Computed values

r2SCAN+rVV10 run on Pt(110) on top of AgGaS₂(101) (remark: this method failed a lab check: work of separation) finished: ideal work of separation = 2.06 J m⁻²